Simulation summary

Q: What does SevenNet-0 (machine-learned potential) give for gallium replacing tin (Ga<sub>Sn</sub>) (site 2 of 3) in MgLa<sub>2</sub>Sn<sub>8</sub> (#65) (1/24 substitution)?
A: The substitution energy is 0.0 eV.

Q: What does r²SCAN give for Ag substituting for Mg in MgYPd2 (P4/mmm) (1 in 8)?
A: The substitution energy is 0.7 eV.

Q: What does r2SCAN+D3(BJ)-ATM give for nitrogen replacing sulfur (N<sub>S</sub>) in Sc<sub>2</sub>S (#186) (1/8 substitution)?
A: The substitution energy is 0.4 eV.

Task: estimate the r²SCAN result for platinum replacing zinc (Pt<sub>Zn</sub>) in Cu<sub>2</sub>ZnGeTe<sub>4</sub> (#82) (1/4 substitution).
Answer: substitution energy 1.1 eV

Task: estimate the MACE-MPA-0 (machine-learned potential) result for arsenic replacing bismuth (As<sub>Bi</sub>) in Ba<sub>2</sub>Bi (#139) (1/10 substitution).
Answer: substitution energy 0.0 eV

Q: What does HSE give for Bi substituting for Sn in IrSn2 (Fm-3m) (1 in 16)?
A: The substitution energy is 0.6 eV.

Task: estimate the PET-OMAD-S+D3(BJ) (machine-learned potential) result for boron replacing silicon (B<sub>Si</sub>) (site 4 of 6) in Sn<sub>2</sub>Ge<sub>2</sub>Si<sub>3</sub> (#8) (1/18 substitution).
Answer: substitution energy 0.9 eV

Q: What does GGA-PBEsol give for barium replacing calcium (Ba<sub>Ca</sub>) in CaAl<sub>2</sub>S<sub>4</sub> (#97) (1/4 substitution)?
A: The substitution energy is -0.5 eV.

Q: What does GGA-PBEsol give for Ga substituting for Pt in B20 PtAl (P213) (1 in 16)?
A: The substitution energy is 2.3 eV.

Q: What does SevenNet-0 (machine-learned potential) give for bromine replacing oxygen (Br<sub>O</sub>) in Sc<sub>9</sub>In<sub>3</sub>O<sub>2</sub> (#164) (1/4 substitution)?
A: The substitution energy is 5.2 eV.

Q: What does HSE give for Au substituting for Sn in Cu2ZnSnS4 (I-4) (1 in 4) (remark: doubtful: it includes the strain energy of another functional's geometry)?
A: The substitution energy is 3.4 eV.

Task: estimate the r²SCAN result for F substituting for O (site 2 of 2) in TaV2MoO6 (P1) (1 in 18) (remark: doubtful).
Answer: substitution energy 1.4 eV

Task: estimate the MACE-MPA-0 (machine-learned potential) result for boron replacing silicon (B<sub>Si</sub>) (site 2 of 8) in SnGe<sub>2</sub>Si<sub>4</sub> (#5) (1/16 substitution).
Answer: substitution energy 1.0 eV

Q: What does r2SCAN+SOC give for hafnium replacing zirconium (Hf<sub>Zr</sub>) (site 1 of 3) in Zr<sub>5</sub>P<sub>2</sub>Se<sub>4</sub> (#12) (1/15 substitution) (remark: doubtful: it includes the strain energy of another functional's geometry)?
A: The substitution energy is 0.6 eV.

Q: What does DFT-LDA give for platinum replacing gold (Pt<sub>Au</sub>) (14-fold site) in CaY<sub>2</sub>Au<sub>3</sub> (#123) (1/12 substitution) (remark: doubtful: it includes the strain energy of another functional's geometry)?
A: The substitution energy is -0.5 eV.

Task: estimate the r²SCAN result for antimony replacing silicon (Sb<sub>Si</sub>) (8-fold site) in Sc<sub>2</sub>Pt<sub>4</sub>AlSi<sub>3</sub> (#115) (1/12 substitution).
Answer: substitution energy 1.1 eV

Q: What does GGA-PBEsol give for indium replacing iridium (In<sub>Ir</sub>) (site 1 of 3) in La<sub>2</sub>Ir<sub>4</sub>NiGe<sub>3</sub> (#115) (1/12 substitution)?
A: The substitution energy is 1.8 eV.

Task: estimate the HSE result for sulfur replacing bromine (S<sub>Br</sub>) (site 2 of 2) in Cs<sub>4</sub>HClBr<sub>2</sub> (#10) (1/8 substitution).
Answer: substitution energy 3.0 eV

Q: What does r2SCAN+rVV10 give for Co substituting for Ge in orthorhombic MgGeN2 (Pna21) (1 in 8)?
A: The substitution energy is 3.2 eV.

Task: estimate the r2SCAN+SOC result for phosphorus replacing carbon (P<sub>C</sub>) (next to 1 Nb and 3 Ta) in Ta<sub>2</sub>NbSiC<sub>4</sub> (#156) (1/16 substitution) (remark: doubtful: it includes the strain energy of another functional's geometry).
Answer: substitution energy 0.8 eV

Q: What does GGA-PBEsol give for selenium replacing antimony (Se<sub>Sb</sub>) in B<sub>5</sub>P<sub>2</sub>AsSb<sub>2</sub> (#5) (1/8 substitution)?
A: The substitution energy is 0.7 eV.

Q: What does HSE give for P substituting for Sb in ThRhSb (F-43m) (1 in 8) (remark: doubtful: it includes the strain energy of another functional's geometry)?
A: The substitution energy is 0.5 eV.

Task: estimate the r²SCAN result for antimony replacing iron (Sb<sub>Fe</sub>) in cubic perovskite SrFeO<sub>3</sub> (#221) (1/7 substitution) (remark: doubtful).
Answer: substitution energy -0.6 eV

Q: What does rev-vdW-DF2 give for platinum replacing indium (Pt<sub>In</sub>) in monoclinic In<sub>2</sub>Ge<sub>2</sub>O<sub>7</sub> (1/6 substitution) (remark: doubtful: it includes the strain energy of another functional's geometry)?
A: The substitution energy is 4.5 eV.

Task: estimate the r²SCAN result for calcium replacing zirconium (Ca<sub>Zr</sub>) in c-Zr<sub>3</sub>N<sub>4</sub> (1/12 substitution) (remark: doubtful).
Answer: substitution energy 4.2 eV

Q: What does PET-OMat-S (machine-learned potential) give for strontium replacing barium (Sr<sub>Ba</sub>) in BaCu<sub>2</sub>O<sub>2</sub> (#141) (1/6 substitution)?
A: The substitution energy is -0.2 eV.

Task: estimate the GGA-PBEsol result for Sn substituting for Zr (site 1 of 4) in HfZr4TiN6 (P3m1) (1 in 16).
Answer: substitution energy 6.4 eV

Q: What does DFT-LDA give for nitrogen replacing oxygen (N<sub>O</sub>) in a sheet of H<sub>2</sub>P<sub>2</sub>ZrO<sub>6</sub> (1/18 substitution) (remark: doubtful: it includes the strain energy of another functional's geometry)?
A: The substitution energy is 5.1 eV.

Q: What does r²SCAN give for bismuth replacing tin (Bi<sub>Sn</sub>) in Sn<sub>2</sub>GeTe<sub>4</sub> (#2) (1/10 substitution)?
A: The substitution energy is 0.1 eV.

Task: estimate the GGA-PBEsol result for arsenic replacing silicon (As<sub>Si</sub>) in WMn<sub>2</sub>Si (#123) (1/8 substitution) (remark: doubtful).
Answer: substitution energy 1.4 eV

Q: What does PET-MAD-S 1.6 (machine-learned potential) give for antimony replacing bismuth (Sb<sub>Bi</sub>) in NiBiTe (#156) (1/9 substitution)?
A: The substitution energy is 0.0 eV.

Task: estimate the DFT-LDA result for germanium replacing aluminum (Ge<sub>Al</sub>) (site 2 of 3) in Al<sub>2</sub>S<sub>3</sub> (#148) (1/16 substitution) (remark: doubtful: it includes the strain energy of another functional's geometry).
Answer: substitution energy 2.8 eV